Formula, Symmetry, Case, Method, Remark, Result, experiment
Hf3Pt2CuInSn2, Imm2, -, DFT-r2SCAN, -, volume 20.8 Å³/atom, -
Sr2NiNbO6, I4/m, "double counting: following, kelvin: 600", "r²SCAN+DMFT at 600 K, paramagnetic", -, paramagnet's gap by DMFT 0.0 eV; paramagnet's largest lasting local moment along one axis by DMFT 0.91 μB; largest instantaneous local moment along one axis by DMFT 1.32 μB, -
Ti6Zr3SbO20, P2, compare: mixture, BEEF-vdW, -, formation energy in BEEF-vdW -2.961 eV per atom; spread of the formation energy over BEEF-vdW's ensemble 0.277 eV per atom; spread of the energy above the mixture of its competing phases 19 meV per atom; share of the ensemble in which it lies below the mixture of its competing phases 7 %, -
CaHf2ZrN4, P21/m, -, DFT-r2SCAN, -, shear modulus 160 GPa; Young's modulus 386 GPa, -
PtV2O6, C2/c, -, DFT-r2SCAN, -, volume 13.8 Å³/atom, -
MoCd8Hg3Te8Se4, Cm, -, r²SCAN+rVV10, -, density 6.29 g/cm³; energy above competing phases 154 meV/atom; cohesive energy 2.40 eV/atom, -
Al5ZnPd5(0001) surface, P3m1, -, DFT-r2SCAN, -, surface energy 1.45 J/m2, -
Pt2Co, I4_1/amd, -, DFT-r2SCAN, -, formation energy -0.13 eV/atom, -
PtMg7Ca24O32(021) surface, C2/m, -, DFT-r2SCAN, -, surface energy 1.33 J/m2, -
Na7EuGa6AlGe5O24B2H8, P1, -, DFT-r2SCAN, -, formation energy -1.75 eV/atom, -
HgCuSiPS2, C2/m, -, DFT-HSE06, -, calculated band gap 0.78 eV, -
PtBr2F2, Pmna, -, rev-vdW-DF2, -, density 6.92 g/cm³; energy above competing phases 23 meV/atom, -
TlMg5Cd2InSe8, P2/m, -, DFT-r2SCAN, -, volume 27.8 Å³/atom, -
Bi2Sr2O7, Imma, -, DFT-HSE06, -, calculated least direct gap 1.80 eV, -
InAu6Cu18Te, Amm2, -, DFT-r2SCAN, -, mean surface energy of the equilibrium shape 0.55 J/m²; share of the equilibrium shape on its main form of face 70 %; flatness of the equilibrium shape 4.58; elongation of the equilibrium shape 1; sphericity of the equilibrium shape 0.64; formation energy of a 5 nm particle 0.064 eV per atom, -
ThCdAs2, P3m1, -, r²SCAN+rVV10, -, volume 28.1 Å³/atom, -
Sn3Cu4Sb(0001) surface, P3m1, -, r²SCAN+rVV10, -, surface energy 0.40 J/m2, -
LiSr8Cu3As7O32S, Pm, -, r²SCAN+U, -, volume 15.3 Å³/atom, -
Be2GaSi2N5, P21, -, DFT-r2SCAN, -, formation energy -1.21 eV/atom, -
Cu3Zr2N2S3, R3m, "element: Cu, temperature: 600, vacancies: 0", "PET-MAD corrected by r²SCAN, by classical dynamics", an upper limit, log tracer diffusion coefficient of Cu (or its upper limit) at 600 K in the perfect crystal -7.71 log₁₀ of cm²/s, -
W3Hf5O19, P-1, -, DFT-r2SCAN, -, formation energy -3.11 eV/atom, -
Ni2Ge, P21/m, -, DFT-PBEsol, -, formation energy -0.33 eV/atom, Ni2Ge (Pnma): formation enthalpy = -26.3 kcal/mol (298 K)
W3Ti2N6, P6_3/mcm, dilute O impurity, DFT-r2SCAN, -, heat of solution of O on N's site -1.96 eV; heat of solution of O on N's site at saturation 1.59 eV; change of volume by one atom of O on N's site 0.5 Å³, -
LaHg11, I41/amd, -, DFT-r2SCAN, -, calculated band gap 0.00 eV, -